{"compound": "densified amorphous SiO2", "system": "one Kr atom, at one cell's bottleneck, in a ring of 7 Si and 7 O atoms, centred 1.91 Å from the nearest atom of the undisturbed glass, closest contact Kr to O 2.63 Å", "method": "PBE0-D3(BJ) on r2SCAN+rVV10 geometries", "remark": "not checked against measurements; the glass is a bond-switching model", "barrier to permeation (highest point of the easiest path through the glass, relative to the free gas) [eV]": 3.17, "barrier to diffusion (highest point of the easiest path through the glass, relative to the lowest site) [eV]": 2.88}